First-principles data

Formula	Space group	Case	Functional	Remark	Result
MgRh4In3	I4/mmm	V_Rh (q = 0) defect, 32-site supercell, all Δμ = 0 relative to the elemental phases	MACE-MPA-0 (machine-learned potential)	-	formation energy 0.93 eV
Pb3Zn2S5	C2/m	(010) facet, 6.1-Å-thick slab	vdW-DF2	-	calculated band gap 0.77 eV
β-LaYbS3	-	Sr_La defect, on 1 of 6 sublattice sites	HSE06	-	density of states within about 0.4 eV of the Fermi level 0.560 states/eV per atom
MnSn2O2Cl2	-	Te_Cl defect in a sheet, on 1 of 10 sublattice sites	HSE12	not the ground state; doubtful	ionization energy 5.74 eV
Zr10CrSb4As	C2	-	PBEsol	-	density of states within about 0.4 eV of the Fermi level 0.846 states/eV per atom
Mg3PdAl3Sn2	P-62m	-	TPSS	-	density of states within about 0.4 eV of the Fermi level 0.281 states/eV per atom
Y5Ge4	C2/m	-	optB88-vdW	-	density of states within about 0.4 eV of the Fermi level 0.607 states/eV per atom
D022 VAl3	-	Co_Al defect (site 2 of 2), on 1 of 27 sublattice sites	PBEsol	-	spin polarisation near the Fermi level -11.01 %; net spin moment of the cell 1.834 μB; largest spin moment on one atom 0.665 μB
MgZn3O4	P21/m	(010) surface, 4.5 Å film	r²SCAN+D3(BJ)	-	ionization energy 4.63 eV
MgCd3Se4	P-43m	-	r2SCAN	-	formation energy -0.93 eV per atom
LaScTl2Se4	P2/m	V_Sc (q = 0) defect, 32-site supercell, all Δμ = 0 relative to the elemental phases	MACE-MPA-0 (machine-learned potential)	-	formation energy 5.03 eV
Y2Pt5Si2	P4/mmm	Ca_Y defect (12-fold site), on 1 of 8 sublattice sites	HSE06	-	density of states within about 0.4 eV of the Fermi level 0.314 states/eV per atom
chalcopyrite CuInS2	I-42d	Cr substituting for In, 1 in 8	r2SCAN	-	substitution energy 0.33 eV
chalcopyrite AgInTe2	-	Ti_Ag defect, on 1 of 8 sublattice sites	PBEsol	doubtful: the moment doesn't fit the electron count, so bands are partly filled on this k-mesh	net spin moment of the cell 1.841 μB; largest spin moment on one atom 1.214 μB
AuCu3-type PuAl3	-	Pu_Al (q = 0) defect, Pu-rich environment, 32 atoms per supercell	r2SCAN	not the ground state; doubtful: it includes the strain energy of another functional's geometry	formation energy -0.54 eV
Mg3Zn18S9P2Te10	Cm	near configuration	r²SCAN+D3(BJ)+SOC	doubtful: it includes the strain energy of another functional's geometry	interaction energy of the pair (negative for attraction) 0.164 eV
Mg2Pd8Zn	P4/mmm	Pt_Pd defect (site 1 of 3), on 1 of 32 sublattice sites	optPBE-vdW	doubtful: it includes the strain energy of another functional's geometry	substitution energy -0.16 eV
Sc4IrCu2Zn	R-3m	-	MACE-MPA-0 (machine-learned potential)	-	bulk modulus 93 GPa
CdZn2S2Se	P63mc	(10-10) facet, 3.4-Å-thick slab	HSEsol	-	calculated band gap 3.20 eV
BZrN2Cl	I-4m2	(100) facet, 5.9-Å-thick slab	r2SCAN	-	surface energy 0.76 J/m²
VWIr2	P4/mmm	-	r²SCAN+D3(BJ)+SOC	-	density of states within about 0.4 eV of the Fermi level 0.749 states/eV per atom
Ce2Si7	Cmmm	Sn substituting for Si (4-fold site), 1 in 28	BEEF-vdW	doubtful: it includes the strain energy of another functional's geometry	substitution energy 0.92 eV
Rb2Se5	C2/m	(010) facet, 21.2-Å-thick slab	HSE06	-	calculated band gap 1.58 eV
HfPd14Al	P4/mmm	-	PBEsol	-	density of states within about 0.4 eV of the Fermi level 0.998 states/eV per atom
RbNiC2N2Cl	I4/mmm	C_Cl (q = 0) defect, 28 atoms per supercell	PBEsol+U	-	calculated gap between filled and empty levels 0.000 eV
MgTaRu2	Fm-3m	(110) facet, 4.4-Å-thick slab	PBEsol+DMFT	-	largest lasting moment of a d shell in the paramagnet 0.199 μB; largest instantaneous moment of a d shell 1.473 μB; mass enhancement of the quasiparticles 1.227
BaAgI3	C2/m	V_I (q = 0) defect (next to 2 Ag), 30-site supercell, all Δμ = 0 relative to the elemental phases	PBEsol	-	formation energy 3.25 eV
Sc5CoAg4	P4/mmm	-	PBEsol	-	magnetic moment 0.04 μB per atom
Ti2Co2Pd	P4/mbm	-	r2SCAN	-	volume 13.3 Å³ per atom
TiTaNb2N4	P4mm	Nb_Ti (q = 0) defect, 32 atoms per supercell	r2SCAN	-	mean outward shift of the defect site's first shell of neighbours 0.053 Å; largest shift of a host atom 0.144 Å
Ca2MnBr6	-	neutral Ca vacancy in a sheet, 27-atom cell, from the pure elements	PBEsol	-	formation energy 6.13 eV
corundum-type Ga2O3	-	substitutional vanadium on the gallium site, on 1 of 16 sublattice sites	rev-vdW-DF2+U	-	net spin moment of the cell 2.001 μB; largest spin moment on one atom 1.885 μB